Calculated properties

KTl2InBr4 (P2/m)
functional: r²SCAN
remark: without LO-TO splitting
ω_max(Γ): 118 cm-1

WGe2 (I4/mmm), +1% strain applied along the [110] axis
functional: HSE06
remark: without LO-TO splitting
ω_max(Γ): 283 cm-1

Mg2BaP2O8 (R-3)
functional: r²SCAN
remark: without LO-TO splitting
ω_max(Γ): 1172 cm-1

NaLiSeO4 (I-4)
functional: PBEsol
remark: without LO-TO splitting
ω_max(Γ): 843 cm-1

Zn2Ge2Bi3As (C2)
functional: HSE06
remark: without LO-TO splitting
ω_max(Γ): 239 cm-1

PtTa (Pmma), -1% strain applied along the [001] axis
functional: r²SCAN
remark: without LO-TO splitting
ω_max(Γ): 175 cm-1

PtZrBa2O6 (Fm-3m)
functional: PBEsol
remark: without LO-TO splitting
ω_max(Γ): 784 cm-1

V2TiCN2 (P3m1)
functional: PET-OMat-S (machine-learned potential)
remark: without LO-TO splitting
ω_max(Γ): 719 cm-1